Computed values

[DFT (r2SCAN)] Ga3FeMg2 [P63/mmc], (10-10) facet, 13.5 Å film (remark: doubtful): electron work function = 3.75 eV
[optB88-vdW] rutile SnO2 [P42/mnm], P substituting for O, 6.25% P: net μ_spin per cell = 0.996 μ_B, largest on-site spin moment = 0.377 μ_B